Calculated properties

Crystal & Space group & System & Method & Remark & Result \\
\hline
InAl3P2Sb2 & Cmm2 & - & PBE0 & - & theoretical energy band gap 1.76 eV \\
Y3Au2Si & P4/mmm & - & PET-MAD-S 1.6 (machine-learned potential) & - & Hill shear modulus 22.91 GPa; VRH-averaged elastic modulus E 62.48 GPa; elastic stiffness c11 97.01 GPa; elastic stiffness c12 68.02 GPa; elastic stiffness c13 60.87 GPa; elastic stiffness c33 114.9 GPa \\
La4Se3SAt4 & Cm & - & rVV10 & - & theoretical direct gap Eg,dir 2.196 eV \\
Sr4PbTe3Se2 & Cm & - & TASK & doubtful & harmonic average of the effective mass of holes over crystal directions 0.309 m₀ \\
Hf2Ge & I4/mcm & +3% uniaxial strain along [100] & rev-vdW-DF2 & - & cell volume per atom 19.4 Å³/atom \\
Cu2MoBr6 & R-3 & +2.4% biaxial strain in the (0001) plane, other dimensions held & r²SCAN & - & net magnetization 0.22 Bohr magnetons per atom \\
HfTaPd10 & C2/m & - & PET-OMat-S (machine-learned potential) & - & formation energy from the elements -0.53 eV/atom \\
RbICl2 (rubidium dichloroiodate) & P63/mmc & - & GAM & without LO-TO splitting & highest Γ-point phonon frequency 254 cm⁻¹ \\